{"formula": "Cu3Si", "sg": "Pmmn, No. 59", "case": "slab: large", "xc": "r2SCAN meta-GGA", "Ead of H using r²SCAN [eV]": -0.32}
{"formula": "(10-14)-oriented YScSb2 surface", "sg": "R-3m, No. 166", "case": "slab: large", "xc": "r2SCAN meta-GGA", "Ead of H using r²SCAN [eV]": 0.80, "E_ads of CO (r2SCAN) [eV]": -0.77, "r2SCAN adsorption energy of H relative to that of CO [eV]": 1.57}
{"formula": "(001)-oriented YCoC surface", "sg": "P4_2/mmc, No. 131", "case": "slab: large", "xc": "r2SCAN meta-GGA", "Ead of H using r²SCAN [eV]": -0.73}
{"formula": "(101)-oriented Pt3Ge surface", "sg": "I4/mcm, No. 140", "case": "slab: large", "xc": "r2SCAN meta-GGA", "Ead of H using r²SCAN [eV]": -0.61, "Ead of S using r²SCAN [eV]": -1.58, "E_ads(H) − E_ads(S) (r2SCAN) [eV]": 0.97}